Calculated properties

Rb4P2S6 (P21/c) by r2SCAN+rVV10 → modulus of rigidity (G) 9 GPa, elastic modulus 24 GPa
Tl4MnRu3O14 (R-3m) by r²SCAN → modulus of rigidity (G) 81 GPa, elastic modulus 210 GPa
BeZn5P4 (Pmmn) by r²SCAN → modulus of rigidity (G) 42 GPa, elastic modulus 108 GPa
Cu2LaKSb2S6 (Pmn21) by r2SCAN+rVV10 → modulus of rigidity (G) 20 GPa, elastic modulus 51 GPa
AlY3C3 (Pnma) by r²SCAN → modulus of rigidity (G) 55 GPa, elastic modulus 143 GPa
YNa10Sb9Te20 (C2/c) by r²SCAN → modulus of rigidity (G) 20 GPa, elastic modulus 49 GPa
Pb2BeSi2O7 (P-421m) by r²SCAN → modulus of rigidity (G) 50 GPa, elastic modulus 128 GPa
NaIrO3 (Cmcm) by r²SCAN → modulus of rigidity (G) 57 GPa, elastic modulus 146 GPa
CrNiO2 (P21/m) by r²SCAN → modulus of rigidity (G) 62 GPa, elastic modulus 167 GPa
Na3SrNb4O12 (P42mc) by r²SCAN → modulus of rigidity (G) 95 GPa, elastic modulus 232 GPa
Nb3ZrN5 (Cm) by r²SCAN → modulus of rigidity (G) 151 GPa, elastic modulus 377 GPa
LaCrTeO6 (P-31c) by r²SCAN → modulus of rigidity (G) 59 GPa, elastic modulus 157 GPa
Hg5Cd31Te28Se8 (P-4m2) by r2SCAN+rVV10 → modulus of rigidity (G) 13 GPa, elastic modulus 36 GPa
Al7La16N12 (P-3m1) by DFT-LDA → modulus of rigidity (G) 40 GPa, elastic modulus 104 GPa
AlFe11Y (P4/nmm) by r²SCAN → modulus of rigidity (G) 51 GPa, elastic modulus 135 GPa
Ru3Ca2O8 (R3m) by r²SCAN → modulus of rigidity (G) 49 GPa, elastic modulus 131 GPa
TiNb2B6 (P6/mmm) by r²SCAN → modulus of rigidity (G) 240 GPa, elastic modulus 562 GPa
scheelite-type BaWO4 (I41/a) by r²SCAN → modulus of rigidity (G) 26 GPa, elastic modulus 69 GPa
ReTa3 (Fm-3m) by GGA-PBEsol → modulus of rigidity (G) 84 GPa, elastic modulus 228 GPa
Na2Sc6S9 (P-31m) by r²SCAN → modulus of rigidity (G) 36 GPa, elastic modulus 88 GPa
GaMoB (Cmcm) by r²SCAN → modulus of rigidity (G) 133 GPa, elastic modulus 333 GPa
NbGdO4 (C2/c) by r²SCAN → modulus of rigidity (G) 59 GPa, elastic modulus 156 GPa
AgRh2Se4 (C2/m) by r2SCAN+rVV10 → modulus of rigidity (G) 32 GPa, elastic modulus 88 GPa
Zn2LuCsTe4 (P-3m1) by r2SCAN+rVV10 → modulus of rigidity (G) 20 GPa, elastic modulus 51 GPa